Simulation summary

We ran r2SCAN on orthorhombic HfNZr (Pmn2_1) and found that its hyperbolic window width ΔE is 0.00 eV, its chroma C* is 5, its L* colour parameter is 70, its a* (+ red, − green) is 5, its b* is 0.0 and its minimum ħω_p over polarizations is 3.08 eV.

We ran r2SCAN on orthorhombic LaNi2Si (Cmcm) and found that its hyperbolic window width ΔE is 0.00 eV, its chroma C* is 6, its L* colour parameter is 78, its a* (+ red, − green) is -3, its b* is 5 and its minimum ħω_p over polarizations is 3.18 eV.

We ran r2SCAN on tetragonal Ge3Nb5 (I4/mcm) and found that its hyperbolic window width ΔE is 0.00 eV, its chroma C* is 3, its L* colour parameter is 78, its a* (+ red, − green) is 1, its b* is 3 and its minimum ħω_p over polarizations is 2.83 eV.

We ran r2SCAN on rhombohedral C5Zr8 (R-3m) and found that its hyperbolic window width ΔE is 0.00 eV, its chroma C* is 6, its L* colour parameter is 70, its a* (+ red, − green) is 4, its b* is 4 and its minimum ħω_p over polarizations is 2.00 eV.

When tetragonal CSbY3 (P4/mbm) is calculated with r2SCAN, the hyperbolic window width ΔE is 0.00 eV, the chroma C* is 7, the L* colour parameter is 65, the a* (+ red, − green) is 5, the b* is 4 and the minimum ħω_p over polarizations is 3.17 eV.

When trigonal Al2C2TaTi3 (P3m1) is calculated with r2SCAN, the hyperbolic window width ΔE is 0.00 eV, the chroma C* is 5, the L* colour parameter is 71, the a* (+ red, − green) is 3, the b* is -4 and the minimum ħω_p over polarizations is 2.14 eV.

When SrPdIn6 (P4/mmm) is calculated with r2SCAN, the hyperbolic window width ΔE is 0.00 eV, the chroma C* is 1, the L* colour parameter is 84, the a* (+ red, − green) is 1, the b* is 0.0 and the minimum ħω_p over polarizations is 4.23 eV.

We ran r2SCAN+rVV10 on tetragonal GeNi8 (I4/mmm) and found that its hyperbolic window width ΔE is 0.00 eV, its chroma C* is 4, its L* colour parameter is 85, its a* (+ red, − green) is -1, its b* is 4 and its minimum ħω_p over polarizations is 5.37 eV.

When rhombohedral OZr3 (R32) is calculated with r2SCAN, the hyperbolic window width ΔE is 0.00 eV, the chroma C* is 2, the L* colour parameter is 78, the a* (+ red, − green) is 1, the b* is -1 and the minimum ħω_p over polarizations is 1.38 eV.

We ran r2SCAN on orthorhombic dicobalt germanide (Pnma) and found that its hyperbolic window width ΔE is 0.00 eV, its chroma C* is 5, its L* colour parameter is 79, its a* (+ red, − green) is 1, its b* is 5 and its minimum ħω_p over polarizations is 2.92 eV.

We ran r2SCAN on hexagonal OSn3Ti5 (P6_3/mcm) and found that its hyperbolic window width ΔE is 0.00 eV, its chroma C* is 3, its L* colour parameter is 75, its a* (+ red, − green) is 2, its b* is 2 and its minimum ħω_p over polarizations is 1.72 eV.

When orthorhombic O8Ru3Ti (Immm) is calculated with r2SCAN, the hyperbolic window width ΔE is 0.00 eV, the chroma C* is 2, the L* colour parameter is 60, the a* (+ red, − green) is 0.00, the b* is -2 and the minimum ħω_p over polarizations is 1.38 eV.

When hexagonal HfTa2 (P6_3/mmc) is calculated with r2SCAN, the hyperbolic window width ΔE is 0.00 eV, the chroma C* is 2, the L* colour parameter is 79.9, the a* (+ red, − green) is 1, the b* is -2 and the minimum ħω_p over polarizations is 2.86 eV.

We ran r2SCAN on rhombohedral In2NTi2 (R-3m) and found that its hyperbolic window width ΔE is 0.00 eV, its chroma C* is 2, its L* colour parameter is 79.8, its a* (+ red, − green) is -2, its b* is -1 and its minimum ħω_p over polarizations is 2.50 eV.

When hexagonal NSc2Zn (P6_3/mmc) is calculated with r2SCAN, the hyperbolic window width ΔE is 0.00 eV, the chroma C* is 8, the L* colour parameter is 65, the a* (+ red, − green) is 8, the b* is -2 and the minimum ħω_p over polarizations is 2.20 eV.

When tetragonal B2Ir5Sc2Ti (P4/mbm) is calculated with r2SCAN+rVV10, the hyperbolic window width ΔE is 0.58 eV, the chroma C* is 0.0, the L* colour parameter is 76, the a* (+ red, − green) is 0.00, the b* is 0.0 and the minimum ħω_p over polarizations is 0.85 eV.